Calculated properties

We ran HISS on Al(Ni) in TiNiP (space group No. 62) (substituted fraction x = 1/8) and found that its density of states within about 0.4 eV of the Fermi level is 0.378 states/eV per atom.
When Zr8CN2 (space group No. 12) is calculated with hybrid DFT (HSE06), the density of states within about 0.4 eV of the Fermi level is 0.427 states/eV per atom.
We ran DFT (PBEsol) on Mg(V) in pyrochlore Y2V2O7 (substituted fraction x = 1/8) and found that its density of states within about 0.4 eV of the Fermi level is 0.364 states/eV per atom, its spin polarisation near the Fermi level is 90.91 %, its net spin moment of the cell is 5 μB and its largest spin moment on one atom is 0.644 μB.
We ran DFT (r2SCAN) on MoB (space group C2/c) and found that its density of states within about 0.4 eV of the Fermi level is 0.408 states/eV per atom.